{"compound": "C28H26Mn2N4O10", "space_group": "P-1", "method": "HSE06", "theoretical band gap [eV]": 2.68}